Computed values

At the HSE level, rhombohedral Na<sub>3</sub>Nb<sub>3</sub>MoO<sub>12</sub> (R-3, #148) shows a computed E<sub>g</sub>^dir of 4.83 eV.

According to HSE, orthorhombic Li<sub>2</sub>ZnPtTi<sub>2</sub>O<sub>8</sub> (P2<sub>1</sub>2<sub>1</sub>2<sub>1</sub>, #19) has a computed E<sub>g</sub>^dir of 4.03 eV.

At the HSE level, rhombohedral VSbS<sub>3</sub> (R-3, #148) shows a computed E<sub>g</sub>^dir of 1.25 eV.

At the HSE level, orthorhombic ZnInAsSe<sub>3</sub> (Pmn2<sub>1</sub>, #31) shows a computed E<sub>g</sub>^dir of 0.78 eV and a computed band-gap energy (incl. SOC) of 0.73 eV.

At the HSE level, monoclinic (COS)<sub>2</sub>(CO<sub>2</sub>)<sub>9</sub> (Pc, #7) shows a computed E<sub>g</sub>^dir of 5.44 eV.

At the r²SCAN level, monoclinic KBeSiH<sub>5</sub> (C2/m, #12) shows a computed E<sub>g</sub>^dir of 3.43 eV.

According to HSE, tetragonal CuMgHgAlTe<sub>4</sub> (I-4, #82) has a computed E<sub>g</sub>^dir of 1.67 eV and a computed band-gap energy (incl. SOC) of 1.44 eV.

According to HSE, SrTh4(AsO4)6 (P1) has a computed E<sub>g</sub>^dir of 6.19 eV.